* cubic InP(110) covered by hexagonal Co(0001): r2SCAN+rVV10 minimum interfacial distance 2.28 Å, potential step due to the interface dipole 0.868 eV
* orthorhombic TiMo3 (Immm, #71): r²SCAN smallest commensurate supercell area on GaN(0001) with strain ≤ 2% 70 Å², epitaxial strain on GaN(0001) (best simple match) 3.5 %
* tetragonal BaTiO3(210) with a rhombohedral RbDyS2(10-14) overlayer: r2SCAN+rVV10 with HSE06 band edges (remark: 4f levels left out) valence band offset ΔEv (positive if lower in the substrate) 1.02 eV, conduction band offset ΔEc (positive if lower in the substrate) 0.872 eV
* Fm-3m BaF2(111) on Fm-3m CaF2(111): r2SCAN+rVV10 separation work 0.457 J/m², minimum interfacial distance 2.20 Å, potential step due to the interface dipole -0.357 eV